Within RPBE, Cu diffusion within the Σ5 symmetric tilt grain boundary with (310) boundary plane and [001] tilt axis in fcc Al (remark: the same calculation in r2SCAN missed its lab check) is found to have a relative energy of substitutional Cu, referenced to the most stable Cu state there of 0.10 eV, a relative stability of the Cu_Al–V_Al pair (energy above the most stable Cu state there) of 0.46 eV and an energy penalty for Cu as an interstitial or interstitialcy relative to its most stable state there of 0.00 eV.